Computed values

Calculations on CS₂ (P4₂/mnm, #136) (at 0.5 GPa) with LDA yield a lowest zone-center optical phonon frequency (negative if imaginary) of 59.74 1/cm.